DFT results

We ran DFT-r2SCAN on Hg₅MgSe₄Te₂ (P3m1) (under biaxial strain of -1% in the (0001) plane) and found that its lowest optical phonon at the zone centre (negative if imaginary) is 13.98 cm⁻¹.
When NbTa₂B₆ (P6/mmm) is calculated with DFT-PBEsol, the elastic constant C33 is 476.4 GPa, the elastic constant C44 is 238.8 GPa, the Poisson's ratio (Hill average) is 0.217, the longitudinal speed of sound in a polycrystal is 7.559 km/s, the transverse speed of sound in a polycrystal is 4.542 km/s and the elastic Debye temperature is 717.8 K.
We ran DFT-r2SCAN on ordered TiGe₀.₂₅Si₁.₇₅ (P4mm) and found that its volume is 14 Å³/atom.
When Rb3NaAuICl2 (Pm) is calculated with DFT-r2SCAN (remark: doubtful), the mean electron mass is 0.69 m_e.
When Al₂CuCo (Fm3̄m) (using the IrCuAl₂ cell parameters) is calculated with DFT-HSE06 (remark: doubtful), the net moment is 0.4 μB/atom.
When ordered Ge₀.₅Si₂.₅C (Amm2) (4.5 GPa) is calculated with DFT-HSE06, the volume is 15 Å³/atom.
We ran DFT-r2SCAN on V₂HfSrO₈ (C2/m) (under uniaxial strain of +0.75% in the [001] direction) and found that its lattice constant a is 8.717 Å, its lattice constant b is 5.720 Å, its lattice constant c is 7.399 Å, its density is 4.466 g/cm³, its mean distance to the nearest neighbour is 1.801 Å and its shortest distance from O to its first shell of neighbours is 1.646 Å.
We ran DFT (LDA) on ordered Mg₀.₅Zn₀.₅O (P4/mmm) (under uniaxial strain of +1.5% in the [110] direction) and found that its volume is 9 Å³/atom.
We ran PET-OMAD-S (machine-learned potential) on VGeSi (I4mm) and found that its elastic constant C44 is 154.9 GPa, its Poisson's ratio (Hill average) is 0.208, its longitudinal speed of sound in a polycrystal is 7.035 km/s, its transverse speed of sound in a polycrystal is 4.273 km/s and its elastic Debye temperature is 592.5 K.
When ZrAuAl (F-43m) (-1% biaxial strain in the (001) plane) is calculated with DFT-HSE06, the calculated smallest direct gap is 0.785 eV.
When Mg2AlB6 (R-3m) is calculated with BEEF-vdW, the energy of formation is -0.1 eV/atom.
We ran DFT-r2SCAN on KIn2Br3 (Immm) and found that its lattice constant a is 4.679 Å, its lattice constant b is 6.605 Å, its lattice constant c is 14.13 Å, its density is 3.868 g/cm³, its mean distance to the nearest neighbour is 3.294 Å and its mean distance from In to its 6 nearest neighbours is 3.325 Å.
When NiCaGeSi₂ (I4mm) is calculated with DFT-PBEsol, the lowest optical phonon at the zone centre (negative if imaginary) is 118.4 cm⁻¹, the resistivity from phonons at 300 K (in the basal plane) is 17.88 μΩ cm, the resistivity from phonons at 300 K (along c) is 29.35 μΩ cm, the electron-phonon coupling constant λ is 0.389 and the electrons' mean free path at 300 K is 8.381 nm.
We ran PET-OMat-S (machine-learned potential) on ordered Si₀.₅Ge₀.₁Sn₀.₄ (I4̄m2) and found that its lowest optical phonon at the zone centre (negative if imaginary) is 57.10 cm⁻¹.
We ran DFT-PBEsol on In₂Cu₃Ti (P4/mmm) and found that its density of states within about 0.2 eV of the Fermi level is 0.422 states/eV per atom, its spin polarisation near the Fermi level is 11.47 %, its largest spin moment on one atom is 0.496 μB, its Drude plasma energy (mean over directions) is 4.756 eV, its Drude plasma energy (in the basal plane) is 5.139 eV and its Drude plasma energy (along c) is 3.877 eV.
We ran PET-OMat-S (machine-learned potential) on NaMgAs (P4/nmm) and found that its mean lattice thermal conductivity at 300 K is 1.824 W/(m K), its lattice thermal conductivity across the c axis at 300 K is 2.168 W/(m K), its lattice thermal conductivity along the c axis at 300 K is 1.136 W/(m K) and its mean lattice thermal conductivity at 300 K with a single isotope of each element is 1.857 W/(m K).